| Formula | Symmetry | Case | Method | Remark | Result |
|---|---|---|---|---|---|
| CC(O)CC(C)O* dissociation into CC(O)CCO* and C* on Mo(321) | - | - | harmonic transition-state theory on optB88-vdW//rev-vdW-DF2 | the same calculation in rev-vdW-DF2 missed its lab check on barriers | log10 of the forward rate constant in s⁻¹ at 200 °C 1.1; log10 of the forward rate constant in s⁻¹ at 300 °C 3.3; log10 of the forward rate constant in s⁻¹ at 400 °C 4.8; log10 of the reverse rate constant in s⁻¹ at 300 °C, per site at unit coverages 2.2 |
| non-crystalline Si2N2O | - | one He atom | r2SCAN+rVV10 | not checked against measurements; a learned potential made the glass | dissolution energy at the most favourable site (referenced to the free gas, negative for binding, 5-cell median) 0.01 eV; median solution energy over 5 cells with zero-point correction (most favourable site in each, relative to the free gas, negative if bound) 0.03 eV |
| splitting of MoBr(CO)2⁺ in vacuum into neutral MoBr(CO) and the CO cation | - | - | ωB97M-V//ωB97X-D3(BJ) | not checked against measurements; a ground state's spin is unsure | dissociation energy D_0 7.63 eV |
| Nb | Im-3m, #229 | substitutional Co atom (CoNb) | r²SCAN | the same calculation in PBEsol missed its lab check | isotropic elastic dipole (positive for lattice expansion) -7.9 eV |
| non-crystalline HfSiO4 | - | reaction Si-O + H2O → Si-OH + H-O of one molecule with one Si-O bond, at one 1.62 Å bond picked as typical, with the attacked Si bonded to 4 O, and the leaving O to 2 Si at an angle of 133° to the bond, with the molecule beside it, before it reacts | r2SCAN+rVV10 | a learned potential made the glass | partial charge of the attacked silicon from Bader analysis 3.25 e; Bader effective charge of the departing O atom -1.63 e; net Bader charge on the reacting molecule's O -1.25 e; AIM charge on the hydrogen atom being transferred 0.64 e |
| a-InZnO (In:Zn = 2:1) | - | O atom (bonded to 2 In and 1 Zn; 2.90 Å from the defect) at an O vacancy holding one H (charge +1; as H on metal; the missing O was bonded to 4 In; nearest metals In at 2.1 Å, In at 2.2 Å, In at 2.6 Å, In at 3.0 Å and In at 3.5 Å) | LAK on r2SCAN geometries | such values missed their lab check; a learned potential made the glass | electric quadrupole coupling constant C_Q of the O-17 nucleus 4.66 MHz |
| interstitial Al in amorphous Si2N2O | - | mean over cells' lowest sites | r²SCAN | not checked against measurements; a learned potential made the glass; charge or spin leaves the guest in some cells; the guest binds to a flaw of the glass in some cells | transition level ε(+1/0) measured from the VBM 2.03 eV |
| dipolar dissociation (DD) channel e⁻ + CHClI2 → I⁻ + [CHClI]⁺ + e⁻ (gas phase) | - | - | B2GP-PLYP-D3(BJ)//ωB97X-D3(BJ) | not checked against measurements | 0 K thermochemical limit for the reaction 6.91 eV |
| monoclinic HfO2 | P2_1/c, #14 | N replacing O (NO), on the O site with 3 Hf neighbours at a mean 2.08 Å, net spin 1 μB at charge 0 and 0 μB at charge -1, in a metastable form at charge -1 | DD-r2SCAN | one charge is never the lowest (negative U); the host also self-traps holes; such values missed their lab check | free-to-bound emission linewidth at 0 K (hole capture in charge state -1) 0.54 eV |
| reaction of HBr with Ga(OH)2(NH2)(H2O) in water to give NH3 and GaBr(OH)2(H2O) | - | undissociated molecules at 1 mol/L in pure water, no explicit solvent | r2SCAN-D4/SMD//B3LYP-D4 | checked against only a few measurements | reaction Gibbs energy Δ_rG at 25 °C -31.4 kJ mol⁻¹ |
| ordered In0.75Al0.25As | P-43m, #215 | Sn replacing Al (SnAl), an ordered alloy | r2SCAN+rVV10 with HSE06 band edges | this method missed its lab check | highest stable defect charge state 1 e; lowest thermodynamically stable charge state 0.00 e |
| O at the Σ13 (320) symmetric tilt grain boundary about [001] in fcc Cu | - | one solute atom per 0.69 nm² | r²SCAN | not checked against measurements | free surface segregation energy E_seg (bulk Cu interstitial reference, most stable site on either fracture surface, exothermic negative) -2.16 eV |
| rutile-phase TiO2 | - | (110) film strained 25% of the way to the lattice of MoO2, space group Imma, the ideal rutile cell's axes a ≤ b, single domain at 0 K and fixed strain | r2SCAN+rVV10 with PBEsol's Born charges and ε∞ | this method missed its lab check; undoped rutile TiO2 comes out much too soft | relative permittivity normal to the film between −1 and +1 MV/cm 133; out-of-plane ΔP at 1 MV/cm 11.72 μC/cm²; electrostatic energy density stored at 1 MV/cm along the film normal 5.57 J/cm³ |
| amorphous In-Ga-Zn oxide (In:Ga:Zn = 1:2:1) | - | Ga atom (bonded to 4 O; to 5 O without the defect; 3.78 Å from the defect) at an O vacancy holding one H (charge -1; as H on metal; the missing O was bonded to 2 In and 1 Ga; nearest metals Ga at 1.6 Å, In at 1.9 Å, In at 2.3 Å, In at 3.2 Å and Zn at 3.3 Å) | r²SCAN | not checked against measurements; a learned potential made the glass; metals trap two of the electrons, and in HSE06 such forms are almost never as stable as charge +1; without the cell's charged background, about 0.2 eV higher per unit of positive charge; with the core hole its sign may differ | initial-state ΔBE(Ga 1s) vs. the Ga mean in the defect-free film -0.21 eV; initial-state Ga 1s core-level binding energy shift relative to the same atom in the defect-free structure 0.04 eV |
| the first transition state in the aqueous cleavage of the Si-O bond of Si(OSiH3)F2-OSiH3 (a cluster model of SiO2) by water (helped by H2SO4) | - | 3 further explicit waters, etchant at 1 mol/L, its parts already together, associative path; at this point: Si-O forms | ωB97M-V/SMD//B3LYP-D4 | - | Wiberg bond index of the Si–O bond to the leaving group 0.75; IAO-derived charge of the silicon center 2.01 e; leaving O atom charge (IAO) -1.01 e; Wiberg bond order of the Si–O bond being formed 0.21 |
| wz-GaN:Sr,Ti with 8.33% Sr and 8.33% Ti as percentages of all cation sites | - | stress-free, one quasi-random Ga40Sr4Ti4N48 cell | GGA-PBEsol | not checked against measurements | unit-cell dimension a 3.256 angstrom; cell length c 5.241 angstrom |
| RhCl(CO)* → Rh(CO)* + Cl* on Rh(211) | - | - | r2SCAN+rVV10//rev-vdW-DF2 | this method puts whole depositions too far uphill; the slab's lower magnetic state isn't used | reaction energy for separately adsorbed reactants and products -0.11 eV |
| gaseous SiMeEt | - | name: ethyl(methyl)silicon | CCSD(T)//ωB97X-D3(BJ) | - | adiabatic electron affinity (AEA) 0.50 eV |
| the gas-phase reaction SiCl(CH3)3 + cyclo[CH2SiH2CH2SiH2] → Si(CH3)3(CH2SiH2CH2SiH2Cl) | - | second reactant: a molecular model of a carbosilane ring of two Si; surface modeled: a low-k organosilicate | ωB97X-D3(BJ) | - | reaction entropy change ΔS at 298 K and a pressure of 1 bar -155.4 J/(mol K); reaction zero-point energy change ΔE_ZPE 7.8 kJ mol⁻¹ |
| interstitial H in a stack of amorphous HfO2 and amorphous SiO2 between TiN(001) electrodes with 1.7 more O per nm² | - | 1.0 Å from the electrode's outer plane at interface 1 (with the amorphous HfO2), 8.6×10¹³ per cm² | LAK | one site in one model; not checked against measurements | E_f(E_F,electrode) relative to molecular H2 0.51 eV |
| gas-phase dissociative electron attachment e⁻ + iPr-fmd → (CH3)2CHNCH⁻ + NiPr | - | parent molecule: the neutral radical of the N,N'-diisopropylformamidinato ligand | CCSD(T)//ωB97X-D3(BJ) | not checked against measurements | 0 K thermochemical limit for the reaction 2.97 eV |
| TS1 structure for attack of HBr on In(OH)2(H2O)-SbH2 (a molecular model of InSb) leading to In–Sb cleavage in water | - | 3 further explicit waters, etchant at 1 mol/L, its parts already together, direct path with no adduct; at this point: H transfer | B3LYP-D4/C-PCM | - | r(In–Sb_leaving) 2.760 angstrom; magnitude of the imaginary vibrational frequency 534 cm-1 |
| coincidence interface of Rh(111) with N-terminated TiN(111) | - | matched at 16:13 surface cells, rotated by 13.9°, TiN strained by -0.4% and -0.4% | r2SCAN+rVV10 | not checked against measurements; an idealized interface | cleavage work within the rhodium, leaving the interfacial rhodium layer attached 5.19 J/m2 |
| decomposition of adsorbed CCHCCHC to adsorbed CCHC and adsorbed CHC on the Ni(111) surface | - | - | harmonic transition-state theory on optB88-vdW//rev-vdW-DF2 | the same calculation in rev-vdW-DF2 missed its lab check on barriers | log10 of the forward rate constant in s⁻¹ at 200 °C -1.6; log10 of the forward rate constant in s⁻¹ at 300 °C 1.0; log10 of the forward rate constant in s⁻¹ at 400 °C 2.9; log10 of the reverse rate constant in s⁻¹ at 300 °C, per site at unit coverages 4.7 |
| clean Si(001)-2×1 | - | band of the Si-Si stretch of SiH3 bonded to Si (mixed with the motion of the slab's own bonds; one mode per cell) at the reacting site after the step SiH4(g) → SiH3* + H* (at the two atoms of one dimer (bare Si and bare Si)), 2.4 nm² cell | rev-vdW-DF2 | the product may have lower forms | harmonic vibrational frequency 448 cm-1 |
| 1T-TiTe2 | - | r2SCAN structure | LAK | without dispersion, so weakly bound layers or chains may lie too far apart; the lattice has imaginary phonons at 295 K in one or more functionals | mean Fermi velocity v_F 4.63 ×10⁵ m/s |
| gas-phase dissociative ionization e⁻ + Si(NMe2)3(OH) → Si(NMe2)3 + OH⁺ + 2 e⁻ | - | - | r2SCAN-D4//ωB97X-D3(BJ) | not checked against measurements | 0 K thermochemical limit for the reaction 18.43 eV |
| Rh adatom on free-standing 1L 1H-WS2 with one top-face S atom exchanged for O | - | - | HSE06+rVV10 on r2SCAN+rVV10 geometries | the same calculation in r2SCAN+rVV10 missed its lab check | E_sheet + E_free atom − E_sheet+atom at the most stable site 2.38 eV; penetration transition-state energy vs. free atom 2.31 eV; energy at the most stable site relative to an adatom on the pristine sheet 0.00 eV; energy at the top of the pass-through path measured from the adatom state on the pristine monolayer 4.70 eV |
| the gas-phase dissociative electron attachment e⁻ + Zn(GeH3)Cl → ZnCl⁻ + GeH3 | - | - | PBE0-D3(BJ)//ωB97X-D3(BJ) | not checked against measurements | 0 K thermochemical limit for the reaction 0.86 eV |
| the reaction Al(CH3)2I* → Al(CH3)2* + I* on Al-terminated Al3Ta(110) | - | - | RPBE//rev-vdW-DF2 | this method puts whole depositions too far uphill | reaction energy for separately adsorbed reactants and products 0.13 eV |
| amorphous In-Ga-Zn-O (In:Ga:Zn = 4:2:3) | - | In atom (bonded to 5 O; 3.12 Å from the defect) at interstitial H (charge +1; as a hydroxyl; nearest metals Zn at 2.3 Å, In at 2.4 Å, Ga at 2.5 Å, Zn at 2.7 Å and In at 3.0 Å) | r²SCAN | such values missed their lab check, which had only other elements; a learned potential made the glass; includes a lasting rearrangement of the glass | ¹¹⁵In NQCC (C_Q) 132 MHz; quadrupolar asymmetry 0.63 |
| the aqueous cleavage of the Si-N bond of Si(NH2)2F-NHSiH3 (a cluster model of silicon nitride) by water (helped by H3PO4) | - | 3 further explicit waters, etchant at 1 mol/L, associative path | ωB97M-V/SMD//B3LYP-D4 | this method missed its lab check | electronic energy ΔE of the third reaction intermediate (adduct) measured from the separated reactants -144.2 kJ mol⁻¹; electronic energy of the fourth transition state relative to the separated reactants (2 H transfers) -131.0 kJ/mol; electronic energy change from the separate reactants to the fourth intermediate (adduct) -151.5 kJ mol⁻¹; ΔE_el(TS5, Si–O cleavage) vs. separated reactants -96.4 kJ mol⁻¹; E_el(INT5, adduct) − E_el(separated reactants) -145.0 kJ mol⁻¹; electronic energy of the sixth transition state relative to the separated reactants (Si-O forms) -101.7 kJ/mol |